Relaxed structures from a DFT study of the aqueous equilibrium [TiO(H2O)5]²⁺ + C2H4O3 ⇌ [Ti(C2H3O3)(OH)(H2O)4]²⁺ + H2O; ligand, in any protonation state: glycolate

They can include metastable forms and fragments. Learned potentials proposed many of the starting structures.

A dissolved species (2 C, 12 H, 8 O and 1 Ti atoms, charge +2, singlet), relaxed in B3LYP-D4 in a continuum of water:
23
pbc="F F F"
Ti 0.463 0.368 -0.84
O 0.318 -1.237 -0.121
C -0.264 -2.159 0.743
C 0.006 -1.84 2.202
O 0.578 -0.84 2.61
O -0.467 -2.779 3
H 0.124 -3.17 0.533
H -1.36 -2.183 0.604
O -0.762 0.039 -2.496
O 0.451 2.442 -1.294
O 1.909 0.211 -1.874
O 1.306 1.024 0.902
O -1.449 0.84 -0.001
H -0.3 -2.55 3.936
H -0.458 0.328 -3.373
H -1.716 0.224 -2.443
H -0.255 3.063 -1.047
H 0.819 2.745 -2.141
H 2.284 0.839 -2.515
H 1.216 1.946 1.194
H 1.084 0.408 1.66
H -1.593 0.618 0.935
H -1.934 1.663 -0.175

A dissolved species (2 C, 12 H, 8 O and 1 Ti atoms, charge +2, singlet), relaxed in B3LYP-D4 in a continuum of water:
23
pbc="F F F"
Ti -0.738 -0.88 -1.221
O 1.876 -0.097 1.026
C 1.415 1.029 1.748
C 0.03 1.416 1.284
O -0.6 0.837 0.413
O -0.518 2.458 1.88
H 2.075 1.902 1.601
H 1.361 0.821 2.831
O -0.904 -2.023 -2.346
O -2.612 -1.049 -0.346
O 0.046 -1.995 0.351
O -1.423 0.735 -2.327
O 1.207 -0.246 -1.588
H 2.766 -0.332 1.336
H 0.056 2.861 2.558
H -3.146 -1.857 -0.444
H -2.8 -0.675 0.532
H 0.357 -2.899 0.176
H 0.765 -1.514 0.831
H -1.239 1.651 -2.055
H -1.454 0.713 -3.298
H 1.768 -0.767 -2.186
H 1.714 -0.087 -0.752

A dissolved species (2 C, 10 H, 7 O and 1 Ti atoms, charge +2, singlet), relaxed in B3LYP-D4 in a continuum of water:
20
pbc="F F F"
Ti 0.65 -0.247 -0.531
O 1.105 0.741 0.915
C 0.221 1.182 1.909
C -1.16 0.766 1.475
O -2.158 1.085 2.241
O -1.272 0.137 0.413
H 0.454 0.727 2.888
H 0.264 2.28 2.021
O 0.012 1.331 -1.721
O 2.136 -0.336 -1.439
O 0.765 -1.974 0.592
O -0.539 -1.498 -1.7
H 0.791 -2.845 0.158
H -1.487 -1.612 -1.517
H 2.913 -0.024 -1.928
H 0.303 1.363 -2.649
H 1.363 -2.005 1.359
H -0.435 -1.459 -2.668
H -3.01 0.768 1.878
H -0.917 1.62 -1.698

A dissolved species (2 C, 14 H, 9 O and 1 Ti atoms, charge +2, singlet), relaxed in B3LYP-D4 in a continuum of water:
26
pbc="F F F"
Ti 1.116 0.665 -0.497
O -2.278 0.612 1.338
C -2.24 -0.786 1.509
C -1.266 -1.476 0.575
O -0.473 -0.899 -0.157
O -1.349 -2.788 0.641
H -3.233 -1.245 1.384
H -1.9 -1.001 2.536
O 2.188 1.842 -0.8
O 0.917 -0.072 -2.543
O -0.511 1.737 -1.515
O 1.8 -0.068 1.423
O 2.58 -0.93 -0.775
O 0.114 1.739 1.073
H -2.844 0.839 0.583
H -0.684 -3.207 0.06
H 0.159 0.332 -2.999
H 0.839 -1.032 -2.672
H -0.469 2.704 -1.425
H -1.399 1.482 -1.21
H 2.725 -0.361 1.473
H 1.653 0.562 2.149
H 2.249 -1.84 -0.684
H 3.073 -0.906 -1.612
H 0.045 2.696 0.928
H -0.814 1.4 1.217

A dissolved species (2 C, 10 H, 7 O and 1 Ti atoms, charge +2, singlet), relaxed in B3LYP-D4 in a continuum of water:
20
pbc="F F F"
Ti 0.656 -0.228 -0.518
O 1.112 0.759 0.928
C 0.223 1.188 1.925
C -1.155 0.767 1.487
O -2.155 1.075 2.254
O -1.264 0.145 0.42
H 0.458 0.727 2.9
H 0.26 2.285 2.046
O 0.018 1.35 -1.709
O 2.132 -0.336 -1.436
O 0.77 -1.952 0.612
O -0.532 -1.48 -1.689
H 0.8 -2.822 0.177
H -1.491 -1.555 -1.539
H 2.791 -0.221 -2.138
H 0.31 1.378 -2.637
H 1.374 -1.98 1.374
H -0.389 -1.485 -2.652
H -3.006 0.754 1.888
H -0.913 1.633 -1.691

A dissolved species with 12 outer waters (2 C, 36 H, 20 O and 1 Ti atoms, charge +2, singlet), relaxed in B3LYP-D4 in a continuum of water:
59
pbc="F F F"
Ti 1.387 0.028 0.179
O 1.451 -1.605 0.919
C 0.719 -2.625 1.517
C 0.329 -2.296 2.948
O 0.601 -1.239 3.509
O -0.346 -3.266 3.517
H 1.306 -3.559 1.534
H -0.211 -2.828 0.959
O 0.846 -0.739 -1.636
O 0.907 1.965 -0.592
O 3.074 0.351 -0.276
O 1.506 0.833 2.066
O -0.717 0.07 0.509
H -0.651 -3.017 4.454
H 0.936 -0.233 -2.488
H -0.037 -1.223 -1.692
H -0.056 2.132 -0.764
H 1.363 2.212 -1.449
H 3.524 1.201 -0.567
H 1.221 1.749 2.366
H 1.179 0.158 2.715
H -1.209 -0.2 1.32
H -1.281 0.713 0.016
O 2.03 2.656 -2.913
H 1.693 3.502 -3.245
H 1.596 1.955 -3.46
O -2.828 -2.571 0.371
H -3.777 -2.717 0.247
H -2.76 -1.946 1.126
O -1.189 -2.72 5.924
H -2.16 -2.71 5.967
H -0.92 -1.833 6.217
O 2.298 4.083 0.657
H 1.708 3.438 0.209
H 2.075 4.945 0.272
O -1.922 0.404 -3.31
H -2.687 0.392 -3.905
H -1.901 -0.481 -2.86
O -2.456 -0.696 2.443
H -3.166 -0.043 2.547
H -2.243 -0.987 3.344
O -1.726 1.955 -1.1
H -1.915 1.5 -1.96
H -2.425 2.61 -0.955
O 4.142 2.651 -1.064
H 3.571 2.723 -1.857
H 3.718 3.258 -0.423
O 0.714 0.558 -3.982
H 0.948 0.06 -4.78
H -0.274 0.56 -3.93
O 0.955 3.26 2.914
H 1.425 3.752 2.2
H 0.025 3.524 2.835
O -1.49 -1.899 -1.927
H -1.985 -2.109 -1.095
H -1.438 -2.739 -2.443
O -1.32 -4.236 -3.355
H -0.403 -4.484 -3.555
H -1.755 -4.196 -4.222

A dissolved species with 12 outer waters (2 C, 36 H, 20 O and 1 Ti atoms, charge +2, singlet), relaxed in B3LYP-D4 in a continuum of water:
59
pbc="F F F"
Ti 0.634 -0.736 0.164
O 0.24 -2.337 0.836
C -0.59 -3.127 1.623
C -0.48 -2.815 3.106
O 0.249 -1.944 3.577
O -1.261 -3.574 3.83
H -0.342 -4.193 1.484
H -1.647 -2.991 1.335
O -0.522 -0.904 -1.457
O 0.823 1.334 -0.286
O 2.17 -1.03 -0.757
O 1.533 -0.254 1.949
O -1.168 0.038 1.062
H -1.201 -3.351 4.824
H -0.288 -0.352 -2.264
H -1.525 -1.071 -1.485
H -0.053 1.783 -0.42
H 1.382 1.578 -1.089
H 2.754 -0.355 -1.142
H 1.566 0.705 2.229
H 1.142 -0.811 2.67
H -1.128 0.287 2.032
H -1.536 0.824 0.583
O -3.689 -1.26 0.936
H -2.807 -0.866 1.107
H -4.322 -0.625 1.304
O -1.727 2.139 -0.519
H -2.085 3.004 -0.27
H -2.083 1.922 -1.419
O 2.099 1.982 -2.465
H 2.325 2.935 -2.59
H 2.883 1.448 -2.751
O 2.7 4.639 -2.803
H 1.911 5.189 -2.934
H 3.134 5.02 -2.023
O 0.126 0.468 -3.612
H 0.779 1.131 -3.278
H 0.682 -0.262 -3.953
O -1.184 -3.108 6.384
H -0.375 -2.64 6.649
H -1.91 -2.526 6.665
O -3.072 -1.192 -1.738
H -3.463 -1.147 -0.833
H -3.186 -0.308 -2.144
O -2.514 1.279 -2.977
H -1.664 1.028 -3.399
H -2.968 1.855 -3.61
O 2.034 -1.624 -3.615
H 1.924 -1.74 -2.651
H 2.15 -2.516 -3.976
O 4.023 0.297 -3.386
H 3.426 -0.473 -3.531
H 4.7 -0.019 -2.768
O -1.182 0.585 3.664
H -0.629 1.345 3.907
H -0.697 -0.192 3.998
O 1.643 2.373 2.227
H 1.352 2.357 1.293
H 0.917 2.797 2.711

A dissolved species with 12 outer waters (2 C, 36 H, 20 O and 1 Ti atoms, charge +2, singlet), relaxed in B3LYP-D4 in a continuum of water:
59
pbc="F F F"
Ti -0.115 -0.567 -1.34
O 1.956 0.857 1.242
C 1.115 1.787 1.888
C -0.135 2.02 1.068
O -0.302 1.534 -0.044
O -1.062 2.784 1.593
H 1.612 2.764 2.023
H 0.808 1.431 2.886
O 0.069 -1.924 -2.22
O -2.022 -0.794 -0.687
O 0.54 -1.306 0.513
O -0.686 0.731 -2.766
O 1.841 0.182 -1.481
H 2.78 0.742 1.789
H -0.846 3.16 2.53
H -2.279 -1.661 -0.266
H -2.527 -0.036 -0.264
H 1.092 -2.133 0.418
H 1.107 -0.63 0.968
H -1.512 1.307 -2.675
H -0.508 0.46 -3.72
H 2.492 -0.565 -1.634
H 2.096 0.622 -0.639
O -0.405 -4.44 -1.13
H -0.296 -3.655 -1.708
H -1.131 -4.162 -0.532
O -5.86 0.956 1.129
H -5.896 0.517 1.994
H -6.365 1.776 1.252
O 2.223 -1.71 -4.581
H 3.002 -1.492 -5.115
H 2.565 -1.83 -3.668
O 4.107 0.624 2.817
H 4.153 -0.233 3.271
H 4.961 0.709 2.364
O 1.544 2.826 5.247
H 1.303 2.201 5.949
H 2.138 2.322 4.667
O 0.009 -0.158 -5.12
H 0.291 0.531 -5.742
H 0.826 -0.684 -4.925
O -2.504 -3.197 0.373
H -2.397 -3.204 1.339
H -3.389 -3.564 0.216
O -2.86 2.127 -2.387
H -3.093 1.92 -1.449
H -2.716 3.086 -2.41
O -3.324 1.315 0.212
H -4.237 1.222 0.587
H -2.813 1.863 0.833
O 1.911 -3.525 -0.038
H 1.125 -4.035 -0.367
H 2.331 -4.071 0.644
O 3.243 -2.003 -1.94
H 2.859 -2.636 -1.287
H 4.206 -2.059 -1.84
O -0.651 3.76 3.916
H -0.526 4.721 3.859
H 0.152 3.417 4.388

A dissolved species with 12 outer waters (2 C, 36 H, 20 O and 1 Ti atoms, charge +2, singlet), relaxed in B3LYP-D4 in a continuum of water:
59
pbc="F F F"
Ti -1.082 -0.247 -0.711
O 1.662 0.465 1.469
C 1.169 1.329 2.468
C -0.291 1.645 2.224
O -0.93 1.215 1.271
O -0.877 2.429 3.097
H 1.721 2.285 2.487
H 1.253 0.877 3.472
O -1.186 -1.209 -2.029
O -2.725 -0.891 0.266
O 0.074 -1.499 0.568
O -1.929 1.41 -1.469
O 0.785 0.631 -1.082
H 2.623 0.259 1.645
H -0.282 2.733 3.863
H -2.881 -1.892 0.182
H -2.827 -0.693 1.248
H 0.64 -2.146 0.043
H 0.711 -0.923 1.068
H -1.699 2.297 -1.045
H -1.735 1.543 -2.459
H 1.376 0.076 -1.668
H 1.272 0.768 -0.232
O 0.51 3.277 5.12
H 0.837 2.557 5.684
H 1.305 3.776 4.87
O 0.59 3.72 -2.814
H 1.437 3.305 -2.582
H 0.829 4.532 -3.287
O -1.063 -3.991 -1.797
H -1.214 -3.066 -2.08
H -0.144 -3.948 -1.467
O -1.183 3.795 -0.676
H -0.483 3.884 -1.365
H -0.712 3.8 0.172
O -2.968 -0.751 2.889
H -2.365 -1.525 2.994
H -2.515 -0.01 3.321
O 4.225 -0.065 1.951
H 4.381 -0.984 2.22
H 4.785 0.06 1.168
O -2.904 -3.501 0.24
H -2.248 -3.781 -0.443
H -2.421 -3.573 1.09
O -1.199 1.86 -3.928
H -0.716 1.055 -4.218
H -0.505 2.513 -3.686
O 1.513 -3.084 -0.966
H 2.296 -3.511 -0.588
H 1.846 -2.437 -1.634
O -1.342 -2.938 2.52
H -0.729 -2.485 1.9
H -0.784 -3.453 3.123
O 2.143 -1.009 -2.688
H 3.034 -0.79 -3
H 1.544 -0.933 -3.471
O 0.05 -0.624 -4.397
H -0.508 -0.978 -3.667
H -0.162 -1.157 -5.179
